At the r²SCAN level, H diffusion along the fcc Al Σ3[1-10](111) STGB (remark: this method missed its lab check) shows an excess energy of H on a substitutional site over the most favorable H configuration there of 0.29 eV and a ΔE(H_i) relative to the most stable H state there of 0.00 eV.

According to GGA-PBEsol, H diffusion along the coincidence interface of Ru(0001) with Al-terminated α-Al2O3(0001) (3:1 coincidence cell, rotation angle 30°, Al₂O₃ strained by -1.6% and -1.6%) (remark: the same calculation in r2SCAN missed its lab check; an idealized interface; the cell's two interfaces act on each other across the thin layer) has an excess energy of H on a substitutional site over the most favorable H configuration there of 1.04 eV.